DFT results

A Bi_Mo center (site 2 of 2) in trigonal ZrWMo2S8 (P3m1, #156) (1 in 8) was studied in HSE, where its density of states within about 0.4 eV of the Fermi level equals 0.156 states/eV per atom. Within r²SCAN+D3(BJ), Ti6IrGe2 (P-62m) is found to have a density of states within about 0.4 eV of the Fermi level of 0.935 states/eV per atom. A V_Ga[0] center (8-fold site) in hexagonal SrAu6Ga4 (P-6m2, #187) (33-atom cell) was studied in HSE, where its density of states within about 0.4 eV of the Fermi level equals 0.301 states/eV per atom. SrMgAlSn2 (I-4m2) was studied in r²SCAN+D3(BJ)+SOC, where its density of states within about 0.4 eV of the Fermi level equals 0.316 states/eV per atom. Within GGA-PBEsol, a V_Hf[0] center in tetragonal HfCuAl2 (P4/mmm, #123) (32-atom cell) is found to have a density of states within about 0.4 eV of the Fermi level of 0.417 states/eV per atom. Ru substituting for Co (site 2 of 2) in Hf3Zr3Co4Si6 (Amm2) (1 in 12) was studied in r²SCAN, where its density of states within about 0.4 eV of the Fermi level equals 0.689 states/eV per atom. Within vdW-DF3-opt1, a Ti_Rh[0] center in tetragonal Ti2CrRh (P4/mmm, #123) (32-atom cell) is found to have a density of states within about 0.4 eV of the Fermi level of 0.929 states/eV per atom. Within r²SCAN, As substituting for N (site 1 of 3) in In2Al2N3P (Pm) (1 in 12) is found to have a density of states within about 0.4 eV of the Fermi level of 0.034 states/eV per atom. Within HSE, a neutral Ga vacancy (next to 6 Cu) in Hf2NiCu3Ga2 (P3m1) (32-atom cell) is found to have a density of states within about 0.4 eV of the Fermi level of 0.355 states/eV per atom. Within GGA-PBEsol, a Se_N center in hexagonal Sc4InGaN2 (P-6m2, #187) (1 in 8) is found to have a density of states within about 0.4 eV of the Fermi level of 0.505 states/eV per atom. Within GAM, a Cd_Cu center in tetragonal Sc4AgCu (P4/mmm, #123) (1 in 4) is found to have a density of states within about 0.4 eV of the Fermi level of 1.535 states/eV per atom and a largest spin moment on one atom of 0.017 μB. A Si_Ga center (next to 4 Cu, 4 Ga and 2 Pd) in orthorhombic Pd2Cu3Ga8 (Cmmm, #65) (1 in 16) was studied in HSE, where its density of states within about 0.4 eV of the Fermi level equals 0.258 states/eV per atom. Within GGA-PBEsol, a neutral Ni-on-V antisite in LaVNiP2 (I-4m2) (25-atom cell) is found to have a density of states within about 0.4 eV of the Fermi level of 0.767 states/eV per atom, a spin polarisation near the Fermi level of 0.97 %, a net spin moment of the cell of 2.286 μB and a largest spin moment on one atom of 0.384 μB. Within GGA-PBEsol, a neutral In vacancy in CuInCrS4 (Imma) (28-atom cell) is found to have a density of states within about 0.4 eV of the Fermi level of 0.568 states/eV per atom, a spin polarisation near the Fermi level of 39.06 %, a net spin moment of the cell of 5.911 μB and a largest spin moment on one atom of 2.112 μB. Within GGA-PBEsol, a neutral He interstitial in MnRh2TeO8 (P2/m) (24-atom cell) is found to have a density of states within about 0.4 eV of the Fermi level of 0.386 states/eV per atom, a spin polarisation near the Fermi level of 8.47 %, a net spin moment of the cell of 4.408 μB and a largest spin moment on one atom of 2.128 μB. Within GGA-PBEsol, Se substituting for N in Hf4ZnN2S (P-6m2) (1 in 8) is found to have a density of states within about 0.4 eV of the Fermi level of 0.353 states/eV per atom. Ta4Nb2Al7 (R3m) was studied in GGA-PBEsol, where its density of states within about 0.4 eV of the Fermi level equals 0.592 states/eV per atom and its energy of mixing from Ta6Al7 and Nb6Al7 in the R-3m structure equals 1.870 meV/atom. cubic manganese aluminum (MnAl) (Pm-3m, #221) was studied in LDA (VWN), where its density of states within about 0.4 eV of the Fermi level equals 1.173 states/eV per atom, its spin polarisation near the Fermi level equals -61.97 % and its largest spin moment on one atom equals 1.950 μB. As measured, MnAl (τ, P4/mmm) has an ordered moment of 1.94 μB (for Mn). Within optB88-vdW, an In_i[0] center in monoclinic In3Ga3AsSb5 (Cm, #8) (36-atom cell) is found to have a density of states within about 0.4 eV of the Fermi level of 0.127 states/eV per atom. tetragonal IrPdNi2Si2 (P4mm, #99) was studied in r²SCAN+SOC, where its density of states within about 0.4 eV of the Fermi level equals 0.390 states/eV per atom. Within DFT-LDA, a Ga_Ge center (site 3 of 7) in monoclinic Ge7C (Pm, #6) (1 in 28) is found to have a density of states within about 0.4 eV of the Fermi level of 0.124 states/eV per atom. A Ti_Ta center (site 1 of 2) in 6R-tantalum disulfide (1 in 8) was studied in DFT-LDA (remark: doubtful: the cells may differ in a second way, such as a distortion that only some of them made, so their differences needn't come from the stated change), where its density of states within about 0.4 eV of the Fermi level equals 0.496 states/eV per atom. A V_Ca[0] center in tetragonal Ca2AgIn8 (P4/mmm, #123) (33-atom cell) was studied in GGA-PBEsol, where its density of states within about 0.4 eV of the Fermi level equals 0.433 states/eV per atom. Within GGA-PBEsol, a Sn_Ge center (4-fold site) in orthorhombic La2Au4GaGe3 (C222, #21) (1 in 9) is found to have a density of states within about 0.4 eV of the Fermi level of 0.359 states/eV per atom.